Crystal  Symmetry  System  Method  Remark  Result
short-circuited Ru(0001)/Pca2_1-Hf$_{0.5}$Zr$_{0.5}$O$_2$(111)/Ru(0001) heterostructure  -  6 cation planes thick, ordered alloy, hcp Ru strained to fit the film, abrupt single-domain model, polarization counted from cubic fluorite, polarized from bottom to top, with one O vacancy just above cation plane 4 from the bottom (by its place in the cubic fluorite), on a site that is threefold in the bulk, one per 45 Å², neutral cell  LDA on r2SCAN+rVV10 geometries  not checked against measurements; an energy is sensitive to spin  vacancy formation energy (relative to O2 at 0 K, uncorrected) 6.50 eV
Nb  #229  isolated 0.47 nm thick (110) slab, 2 atomic layers, 300 K, current along [1-1-1]  RPBE on rescaled r2SCAN geometries  not checked against measurements  ballistic conductance per width 10.1 G₀/nm; ballistic conductance per cross-sectional area 1.65 ×10¹⁵ S/m²; ratio to the bulk's ballistic conductance per area 0.899; ratio to the bulk's conductivity (at the same constant relaxation time) 0.784
diamond cubic Si  #227  fluorine-oxygen pair (F$_\text{i}$–O$_\text{i}$), charge -1, atom: O with 2 Si at 1.65 Å, part of the defect  HSE06 ΔSCF on r2SCAN geometries  such values missed their lab check; one k-point can split like atoms by about 0.3 eV  core-level O 1s binding-energy shift (relative to interstitial O at charge 0) -0.56 eV
HfGeTe  #129  r2SCAN structure  r2SCAN + SOC  -  ballistic conductance per area (across the (001) plane) 0.0598 ×10¹⁵ S/m²; ballistic conductance per area (across the (100) plane) 0.304 ×10¹⁵ S/m²; ballistic conductance per area (across the (110) plane) 0.288 ×10¹⁵ S/m²; ballistic conductance per area (across the (101) plane) 0.287 ×10¹⁵ S/m²; ballistic conductance per area (across the (111) plane) 0.279 ×10¹⁵ S/m²
Ir(111), with a quarter layer of O in fcc hollows (2×2)  -  Cl atom (in Cl3Si; bonded to Si; one of 2 alike) of reacted Si2Cl6 (split into Cl2Si (on Ir and O), Cl3OSi (with O from the slab, on Ir) and Cl (on Ir)), coverage 0.98 per nm²  PBEsol ΔSCF on r2SCAN+rVV10 geometries  not checked against measurements; other products may be lower; a charge-transfer final state, so the main line may lie higher  core-level Cl 2p3/2 binding-energy shift (relative to Cl bonded to Si in gaseous Si2Cl6, after adding the adsorbate-free surface's work function) -0.72 eV
gaseous Mo(CO)(CNMe)  -  name: carbonyl(methyl isocyanide)molybdenum  binary-encounter-Bethe (BEB) theory on Hartree-Fock orbitals with an ωB97M-V threshold  not checked against measurements; Hartree-Fock's electronic state may differ from DFT's; a ground state's spin is unsure  total electron-impact ionization cross section at 8 eV 0.450 Å²; total electron-impact ionization cross section at 10 eV 1.31 Å²; total electron-impact ionization cross section at 12 eV 2.33 Å²; total electron-impact ionization cross section at 15 eV 3.93 Å²; total electron-impact ionization cross section at 20 eV 6.95 Å²; total electron-impact ionization cross section at 30 eV 11.3 Å²
Hf$_{0.5}$Zr$_{0.5}$O$_2$ in the antipolar Pbca structure with a cation-site Si doping level of 6.25%  -  stress-free, one quasi-random Hf15Zr15Si2O64 cell  r2SCAN+rVV10  -  effective coordination number of Si 4.6; mean bond length of Si 1.762 Å; effective coordination number of Hf 6.8; mean bond length of Hf 2.131 Å; effective coordination number of Zr 6.8; mean bond length of Zr 2.143 Å
MoCl$_5$/a-Si$_3$N$_4$ (4.3 NH$_2$ nm⁻², 4.3 NH nm⁻²)  -  coverage 0.86 per nm², intact  rev-vdW-DF2//r2SCAN+rVV10  not checked against measurements; one small patch, and a learned potential made the glass; the surface is metastable, as it has a lower form  adsorption energy (negative if bound) -1.46 eV
the reaction CHC* → CH* + C* on Ru(10-11)  -  -  harmonic transition-state theory on r2SCAN+rVV10//rev-vdW-DF2  the same calculation in rev-vdW-DF2 missed its lab check on barriers  log10 of the forward rate constant in s⁻¹ (200 °C) 7.7; log10 of the forward rate constant in s⁻¹ (300 °C) 8.6; log10 of the forward rate constant in s⁻¹ (400 °C) 9.3; log10 of the backward rate constant in s⁻¹ (300 °C, per site at unit coverages) -2.0
gas-phase dissociative ionization e⁻ + NHiPr → NiPr⁺ (rearranged) + H + 2 e⁻  -  parent molecule: isopropylaminyl radical  B2GP-PLYP-D3(BJ)//ωB97X-D3(BJ)  not checked against measurements  thermochemical threshold energy at 0 K 9.96 eV
gas-phase dissociation SnH(vinyl)⁻ → Sn(vinyl)⁻ + H  -  -  ωB97M-V//ωB97X-D3(BJ)  not checked against measurements  dissociation energy at 0 K 2.69 eV
SnTa$_3$S$_6$  #193  r2SCAN structure  r2SCAN  -  product ρλ of resistivity and mean free path (constant mean free path, along a) 25.9 ×10⁻¹⁶ Ω m²; product ρλ of resistivity and mean free path (constant mean free path, along c) 438 ×10⁻¹⁶ Ω m²; product ρλ of resistivity and mean free path (constant mean free path, from the conductivity's mean over directions) 37.7 ×10⁻¹⁶ Ω m²